DFT results

polar orthorhombic (Pca21) Hf0.5Zr0.5O2, (001) film at +2% biaxial strain, one quasi-random Hf16Zr16O64 cell by r2SCAN+rVV10 → effective coordination number of Hf 6.7, mean bond length at Hf sites 2.145 Å, effective coordination number of Zr 6.6, mean bond length at Zr sites 2.158 Å, effective coordination number of O 3.4, mean bond length at O sites 2.151 Å
P21/c HfO₂, epitaxially strained to the (001) plane of the polar phase at +3% biaxial strain, in its own lowest-energy orientation by r2SCAN+rVV10 → effective coordination number of Hf 6.7, mean bond length at Hf sites 2.130 Å, effective coordination number of O 3.4, mean bond length at O sites 2.133 Å